Computed values

Task: estimate the ωB97X-D3(BJ) result for TS(InF3 + SiHCl3 → In(SiCl3)F2 + HF, gas-phase silylation) (reaction path with spin multiplicity 1).
Answer: length of the breaking In–F bond 2.16 Å, In-F Mayer bond order (breaking bond) 0.38, length of the breaking H–Si bond 1.92 Å, H-Si Mayer bond order (breaking bond) 0.40, length of the forming In–Si bond 2.87 Å and MBO of the forming In–Si bond 0.31

Task: estimate the ωB97X-D3(BJ) result for gaseous NbCl4(OSiMe3)⁻ (doublet, anion of: tetrachloro(trimethylsiloxo)niobium).
Answer: most positive spin population of an individual chlorine atom from Hirshfeld analysis 0.06 and trimethylsiloxo-ligand Hirshfeld spin population 0.00

Task: estimate the optB88-vdW on rev-vdW-DF2 geometries result for an ordered monolayer of the sulfonic acid C6H6O3S (R-SO3H → RSO3* + ½ H2, R = phenyl) on pristine Au(111) (4.58 × 10¹⁴ molecules/cm², 2 per cell) (remark: not checked against measurements; noisy by about 0.05 eV; without the herringbone reconstruction).
Answer: work function of the surface without the monolayer 5.50 eV

Q: What does ωB97X-D3(BJ) give for the precursor complex in the gas-phase ligand metathesis of ScBr3 with SiCl4 giving ScBr2Cl and SiBrCl3 (singlet state)?
A: The scissile Sc–Br bond distance is 2.43 Å, the Mayer bond order of the Sc–Br bond broken in the reaction is 1.05, the scissile Si–Cl bond distance is 2.09 Å, the Mayer bond order of the Si–Cl bond broken in the reaction is 0.99, the Sc–Cl distance (bond formed in the reaction) is 2.62 Å and the Sc–Cl Mayer BO (bond made in the reaction) is 0.37.

Q: What does r2SCAN+rVV10 with HSE06 band edges give for Y(Al) in GaAlSb2 (space group #115) (ordered phase of the alloy, optimal growth conditions for incorporation, chemical potentials of -2.4 eV (Y) and -0.06 eV (Al) relative to their elemental references) (remark: not checked against measurements)?
A: The energy of formation for net charge +2 with the electron chemical potential at the VBM is 3.02 eV, the energy of formation for net charge 0 with the electron chemical potential at the VBM is 2.28 eV, the energy of formation for net charge -1 with the electron chemical potential at the VBM is 3.72 eV, the energy of formation for net charge -2 with the electron chemical potential at the VBM is 5.33 eV and the formation energy ΔEf with the Fermi level at the center of the bandgap is 2.28 eV.

Q: What does TASK on r2SCAN geometries give for R3m-phase InGaZnO4 doped on the Ga site at Sb/(Sb + Ga) = 25 at.% (3.1×10²¹ Sb atoms/cm³) (host crystal with unmixed Ga and Zn layers at its undoped r2SCAN lattice constants, regularly spaced neutral dopants on sites with mirror symmetry only, without spin-orbit effects) (remark: not checked against measurements)?
A: The change in VBM energy due to doping, with the host atom cores as reference is -0.028 eV, the retained spectral weight at the valence band maximum (VBM) is 82 %, the antimony character of the valence band edge is 1.6 %, the energy shift of the bottom of the conduction band on doping, with the cores of the host atoms lined up is 0.819 eV, the spectral weight retained by the conduction band edge is 69 % and the Sb character of the CBM is 7.2 %.

Q: What does HSE06 give for an O vacancy with added F near the interface of SiO2 on the polar faces of GaN (GaN(000-1)/a-SiO2, N face, interface 2, distance 1.4 Å into a-SiO2) (remark: one site in one model; includes a wider rearrangement of the stack; not checked against measurements)?
A: The Eb (>0 bound) vs. interstitial F at 4.2 Å in a-SiO2, EF = E_VBM(GaN) is 1.73 eV and the fluorine binding energy relative to the interstitial 4.2 Å inside amorphous SiO2, with the Fermi level at the middle of the GaN band gap (positive if bound) is 1.73 eV.

Task: estimate the r2SCAN+rVV10 result for polar o-HfO2 with 6.25% of the cations replaced by Pr and 1.56% of the O sites left vacant as compensation (fully relaxed, one Hf30Pr2O63 SQS, uniform switching through the tetragonal P4_2/nmc structure) (remark: the tetragonal structure is distorted; 4f levels left out).
Answer: volume per cation site at the transition state 33.81 Å^3 and computed energy band gap (at the transition state) 4.7 eV

Q: What does r2SCAN give for an O atom (neighbours In at 2.10 Å (which has 5 O), In at 2.15 Å (5 O), In at 2.16 Å (6 O); 2.56 Å from the defect) at interstitial H (charge -1; as H on metal; nearest metals In at 1.8 Å, Ga at 2.3 Å, Ga at 2.5 Å, In at 3.0 Å and In at 3.1 Å) in amorphous In-Ga oxide (In:Ga = 1:2) (remark: such values missed their lab check; a learned potential made the glass; usually not the lowest form at this charge)?
A: The nuclear quadrupole coupling constant C_Q of ¹⁷O is 5.31 MHz and the EFG asymmetry parameter η is 0.43.

Q: What does DD-r2SCAN give for C(i) in monoclinic ZrO2 (space group #14) (total magnetic moment 1 μB for q = -3 and 0 μB for q = -4, metastable configuration at q = -3) (remark: one charge is never the lowest (negative U); the same atoms are lower as another defect)?
A: The (3−/4−) level relative to the valence band maximum is 3.91 eV and the (3−/4−) level's depth below the conduction band minimum is 2.10 eV.

Task: estimate the r2SCAN+rVV10 result for the reaction H(g) → H(surface) on 4H-SiC(000-1), with one H on each top C atom, after adsorbing 12.2 H per nm² (0.98 nm² cell) (remark: this method missed its lab check on metals; a rebuilt layer, which a real surface needn't reach; on the hexagonally stacked one of this polytype's two terraces).
Answer: cumulative average reaction energy up to this coverage, starting from zero -2.25 eV

Task: estimate the HSE06 on r2SCAN geometries result for BP (F-43m) with Se on 3.12% of the P sites (1.3×10²¹ cm⁻³) (periodic array of neutral dopants, at the undoped r2SCAN lattice, no spin-orbit coupling) (remark: not checked against measurements).
Answer: electron–dopant coupling strength (RMS matrix element × cell volume, Δk = 0.69 Å⁻¹, 0.04 eV from the CB edge) 9 eV Å³

Q: What does r2SCAN give for B on Mg's site next to Ga on Mg's site in MgO (space group Fm-3m) (charge 0, Cs symmetry, local vibrational mode: the highest of 3, an asymmetric O-B-O stretch) (remark: its lab check passed, but had no case like this)?
A: The ¹¹B→¹⁰B isotope shift of the harmonic frequency for the defect's B atom is 40.8 1/cm.

Q: What does binary-encounter-Bethe (BEB) theory on G0W0 levels//ωB97X-D3(BJ) give for gaseous MoCp2(NH2)2 (name: diamidobis(cyclopentadienyl)molybdenum) (remark: not checked against measurements)?
A: The total electron ionization (EI) cross-section maximum is 38.6 Å² and the electron ionization (EI) cross-section peak energy is 70 eV.

Task: estimate the HSE06 result for a Ge vacancy near the interface of SiO2 on Ge(001) (3.4 Å into the Ge from interface 1, at a site bonded to 4 Ge) (remark: one site in one model).
Answer: total spin magnetisation in charge state 0 0.00 μB and shortest distance between Ge atoms on opposite sides of the vacancy, charge state 0 3.31 Å

Task: estimate the HSE06 on r2SCAN geometries result for a Ga atom (bonded to 4 O; 3.76 Å from the defect) at an O vacancy with one H 2.8 Å away (charge -1; as H on metal; the missing O was bonded to 3 Ga; the metals nearest to the vacant site are Ga at 1.5 Å, Ga at 1.6 Å, Ga at 2.3 Å, Ga at 2.9 Å and Ga at 3.1 Å) in amorphous gallium-zinc oxide (5:1 Ga:Zn) (remark: such values missed their lab check; a learned potential made the glass; metals trap two of the electrons).
Answer: quadrupole interaction constant C_Q of the ⁷¹Ga nucleus 25.0 MHz

Q: What does HSE06 ΔSCF on r2SCAN+rVV10 geometries give for a C atom (in C2H5; bonded to 3 H and C) of reacted ZnEt2 (split into C2H5Zn (on O) and C2H5 (on Al)) on bare a-Al2O3 (surface coverage 0.90 nm⁻²) (remark: not checked against measurements; one small patch, and a learned potential made the glass; other products may be lower)?
A: The C 1s chemical shift with respect to C bonded to 3 H and C in diethylzinc vapor is -0.25 eV.

Task: estimate the ωB97X-D3(BJ) result for gaseous Sc(NH2)(NEtMe)2 (name: amidobis(ethylmethylamido)scandium).
Answer: ZPVE 6.678 eV

Task: estimate the RPBE on r2SCAN geometries result for Cd migration by the vacancy mechanism in RhSi (space group Pnma) (on Si's site, paired with a vacancy of Si, axes b < a < c, rich limits set by the pure elements or spontaneous vacancies, ignoring other compounds) (remark: the same calculation in r2SCAN missed its lab check; diffusion in real samples may be far faster).
Answer: activation energy of diffusion with equilibrium vacancies, Rh-rich 1.86 eV and activation energy of diffusion with equilibrium vacancies, Si-rich 3.44 eV

Task: estimate the RPBE//r2SCAN+rVV10 result for the reaction GeCl4(g) + H* → GeCl3* + HCl(g) (exchange with a surface group; the two bonds swap partners) at a surface Ge atom on H-covered Ge(110) (1.36 nm² slab cell) (remark: not checked against measurements).
Answer: E_ads before reaction (negative = bound) 0.17 eV, E(separated products) − E(separated reactants) 0.22 eV, energy change from separated reactants to products still adsorbed on the surface 0.25 eV and E_des of the gaseous product -0.03 eV

Q: What does r2SCAN give for substitution of Si by Ta at the coincidence interface formed by the Si-terminated (111) surface of CoSi2 and the N-terminated (0001) surface of WC-type TaN (1 solute per 0.86 nm², 7:12 surface unit cell match, twist angle 10.9°, TaN strain -2.2% and -2.2%) (remark: not checked against measurements; an idealized interface, with no sites tried inside the TaN; a lower structure may exist; the clean interface may be only metastable)?
A: The ΔE_seg for the lowest-energy segregation site, bulk CoSi2 substitutional reference (negative = attractive) is -1.70 eV.

Task: estimate the one-shot HSE06 on r2SCAN+rVV10 orbitals and geometries result for a free-standing (100) slab of antipolar orthorhombic (Pbca) Hf0.5Zr0.5O2 with 5 cation layers (indexing cell: 10.0 × 5.2 × 5.1 Å, cation order: alternating Hf/Zr planes, adsorbates: none) (remark: not checked against measurements; it may have no barrier to the lower form; only metastable).
Answer: surface energy per unit area (mean of both faces) 1.9 J m-2 and E − E(bulk monoclinic P21/c) 692.4 meV per cation

Task: estimate the r2SCAN result for a Ga atom (with a share of the trapped electrons; neighbours O at 1.89, 1.91, 2.08 and 2.08 Å; nearest metal In at 2.66 Å; 1.85 Å from the defect) at an O vacancy (charge 0; the missing O was bonded to 1 In and 2 Ga; nearest metals In at 1.8 Å, Ga at 1.8 Å, Ga at 2.7 Å, Ga at 3.0 Å and In at 3.6 Å) in amorphous indium-gallium oxide (2:1 In:Ga) (remark: such values missed their lab check; a learned potential made the glass; the structure isn't a minimum in HSE06; it may ionize in a larger cell).
Answer: quadrupole interaction constant C_Q of the ⁷¹Ga nucleus 29.7 MHz and EFG asymmetry parameter η 0.42

Task: estimate the harmonic transition-state theory on optB88-vdW//rev-vdW-DF2 result for HI(a) → H(a) + I(a) on the Rh(111) surface predosed with fluorine to a coverage of 11.9 atoms/nm² (simulation cell of 1.01 nm² in the surface plane) (remark: the same calculation in rev-vdW-DF2 missed its lab check on clean surfaces' barriers; any barrier to entering the layer is left out; no saddle, as the path falls straight to the products).
Answer: log10 of the unblocked reaction probability per gas-surface encounter at 300 °C (no blocking by the layer) -0.1

Task: estimate the HSE06 on r2SCAN geometries result for an O atom (bonded to 2 In and 1 Ga at 1.84 to 2.24 Å) in amorphous indium-gallium oxide (1:1 In:Ga) (defect-free, melt-quenched sample 8) (remark: such values missed their lab check; a learned potential made the glass; the sign means little, as η is near 1).
Answer: nuclear quadrupole coupling constant C_Q of ¹⁷O 4.89 MHz

Q: What does DD-PBE0 on HSE06 geometries give for Hg(Si) in α-quartz SiO2 (charge -1, spin 1/2, about C2 symmetry, nucleus: Hg with 4 O at 1.98 to 2.20 Å, part of the defect and with the most spin)?
A: The integrated spin magnetization in the atom's Voronoi volume is 0.244 electrons.

Task: estimate the ωB97M-V/C-PCM//B3LYP-D4 result for the aqueous-phase HF attack that cleaves the Ti–O bond of the Ti-silicate model cluster Ti(OSiH3)2(OH)-OSiH3 (3 extra explicit H2O, [etchant] = 1 M, incoming ligand coordinates to the metal first) (remark: this method missed its lab check; includes the metal's uptake of water; the metal may hold too few waters; forms with a further bridge, which can be much lower, were left out).
Answer: relative free energy of the product complex (PC) at 25 °C, with the sum of the isolated reactants set to zero -9.4 kJ/mol

Task: estimate the r2SCAN+rVV10 result for the reaction O-H* + Cu(dmap)2 → O-Cu(dmap)* + Hdmap (first ligand exchange; dmap = 1-dimethylamino-2-propoxo) on monoclinic HfO2(-111) with hydroxyl coverages of 2.3 OH/nm² (terminal) and 2.3 OH/nm² (bridging) (1.31 nm² slab cell).
Answer: ZPE(TS) − ZPE(adsorbed state) -0.10 eV, ZPE correction to the transition state energy, referenced to the separated reactants -0.13 eV, zero-point energy correction to the adsorption energy before reaction -0.03 eV and change in the reaction energy on including ZPE, for separated reactants going to separated products 0.01 eV

Q: What does TASK on r2SCAN geometries give for Zn2SnO4 (P4122) containing 7.7×10²⁰ cm⁻³ substitutional In on Zn sites (3.12% site fraction) (dopants: neutral and periodic, site neighbors: 6 O, lattice: undoped r2SCAN, site symmetry: 2, SOC: off) (remark: not checked against measurements; another form is close in energy, and other methods may prefer it)?
A: The change in VBM energy due to doping, with the host atom cores as reference is -0.026 eV, the retained spectral weight at the valence band maximum (VBM) is 95 %, the indium character of the valence band edge is 0.0 %, the energy shift of the bottom of the conduction band on doping, with the cores of the host atoms lined up is -0.095 eV, the spectral weight retained by the conduction band edge is 99 % and the In character of the CBM is 1.7 %.

Task: estimate the r2SCAN+rVV10 result for initially clean ZrN(100) after O-for-N substitution at 7.2 nm⁻² (lateral cell area of 0.84 nm²) (remark: from a provisional projection).
Answer: mean ICOHP of the intact Zr–N back bonds before modification, for surface Zr bonded to 1 O of the added atoms -3.19 eV and back-bond strength as mean ICOHP after modification, intact Zr–N bonds of surface Zr bonded to 1 added O -3.26 eV

Q: What does transition-state theory on r2SCAN+rVV10 give for an isolated Hf atom adsorbed at the B-type ledge of Al(111) (triangular microfacet geometry) (remark: this method missed its lab check on barriers; the adatom is metastable, as it's lower once it enters or rearranges the surface; the prefactor is assumed, and may be tenfold off)?
A: The jump rate per path parallel to the step at its foot, 25 °C is 4.5e+08 s⁻¹, the jump rate per path parallel to the step at its foot, 100 °C is 2.4e+09 s⁻¹, the jump rate per path parallel to the step at its foot, 250 °C is 1.6e+10 s⁻¹ and the jump rate per path parallel to the step at its foot, 400 °C is 4.7e+10 s⁻¹.

Task: estimate the PBE0-D3(BJ)//ωB97X-D3(BJ) result for the gas-phase oxidative addition RhCl3 + Cl2 → RhCl5 (remark: the same calculation in ωB97M-V missed its lab check on transition metals' reaction enthalpies; a ground state's spin is unsure; the path may end in a higher isomer of the product).
Answer: heat of reaction ΔH at 298 K -46.9 kJ/mol